{"formula": "CoAl", "sg": "Pm-3m", "case": "under a constant hydrostatic pressure of 4 GPa, in tension along [100], other stresses relaxed, stress and strain counted from the hydrostatic state", "xc": "r²SCAN", "remark": "run without spin, though a magnetic state lies lower at the highest stress", "strain enthalpy at 1% tensile strain [meV/atom]": 0.9, "strain enthalpy at 2.5% tensile strain [meV/atom]": 5.5, "strain enthalpy at 5% tensile strain [meV/atom]": 19.8, "strain enthalpy at 7.5% tensile strain [meV/atom]": 40.3, "strain enthalpy at 10% tensile strain [meV/atom]": 65.5, "strain enthalpy at 12.5% tensile strain [meV/atom]": 94.6}
{"formula": "TaAl3", "sg": "I4/mmm", "case": "D022 structure, under a constant hydrostatic pressure of 4 GPa, in tension along [100], other stresses relaxed, stress and strain counted from the hydrostatic state", "xc": "r²SCAN", "strain enthalpy at 1% tensile strain [meV/atom]": 1.1, "strain enthalpy at 2.5% tensile strain [meV/atom]": 7.0, "strain enthalpy at 5% tensile strain [meV/atom]": 27.5, "strain enthalpy at 7.5% tensile strain [meV/atom]": 60.3, "strain enthalpy at 10% tensile strain [meV/atom]": 103.4, "strain enthalpy at 12.5% tensile strain [meV/atom]": 154.4}
{"formula": "WC", "sg": "P6̄m2, hexagonal", "case": "WC-type structure, under a constant hydrostatic pressure of 8 GPa, in tension along [2-1-10], other stresses relaxed, stress and strain counted from the hydrostatic state", "xc": "r²SCAN", "strain enthalpy at 15% tensile strain [meV/atom]": 340.4, "strain enthalpy at 17.5% tensile strain [meV/atom]": 437.0, "strain enthalpy at 20% tensile strain [meV/atom]": 538.2, "strain enthalpy at 22.5% tensile strain [meV/atom]": 641.2, "strain enthalpy at 25% tensile strain [meV/atom]": 743.3, "strain enthalpy at 27.5% tensile strain [meV/atom]": 841.9}
{"formula": "NbN", "sg": "Fm3̄m, cubic", "case": "under a constant hydrostatic pressure of 4 GPa, in shear on (110) along [1-10], other stresses relaxed, stress and strain counted from the hydrostatic state", "xc": "r²SCAN", "remark": "in r2SCAN the structure is unstable, or nearly so, even before it's strained", "strain enthalpy at 21% shear strain [meV/atom]": 283.5}
{"formula": "SiC", "sg": "F-43m", "case": "under a constant hydrostatic pressure of 8 GPa, in tension along [100], other stresses relaxed, stress and strain counted from the hydrostatic state", "xc": "r²SCAN", "strain enthalpy at 1% tensile strain [meV/atom]": 1.1, "strain enthalpy at 2.5% tensile strain [meV/atom]": 7.1, "strain enthalpy at 5% tensile strain [meV/atom]": 28.9, "strain enthalpy at 7.5% tensile strain [meV/atom]": 65.8, "strain enthalpy at 10% tensile strain [meV/atom]": 118.1, "strain enthalpy at 12.5% tensile strain [meV/atom]": 185.6}
{"formula": "Al₃Sc", "sg": "Pm3̄m, cubic", "case": "L12 structure, under a constant hydrostatic pressure of 4 GPa, in tension along [100], other stresses relaxed, stress and strain counted from the hydrostatic state", "xc": "r²SCAN", "strain enthalpy at 1% tensile strain [meV/atom]": 1.1, "strain enthalpy at 2.5% tensile strain [meV/atom]": 6.6, "strain enthalpy at 5% tensile strain [meV/atom]": 25.3, "strain enthalpy at 7.5% tensile strain [meV/atom]": 54.0, "strain enthalpy at 10% tensile strain [meV/atom]": 90.9, "strain enthalpy at 12.5% tensile strain [meV/atom]": 132.8}